DFT results

trigonal SiO2 (space group No. 152), cleavage along the (01-12) plane, α-quartz-type, split at a 0.23 Å interlayer spacing, exposing O on one half and Si on the other
functional: PBEsol on rescaled r2SCAN geometries
remark: not checked against measurements; the indices depend on the axes' setting, which may be turned 180° about c from the usual one
peak cohesive stress in unrelaxed cleavage, approximated by the stress at r2SCAN's peak-stress opening: 49.3 GPa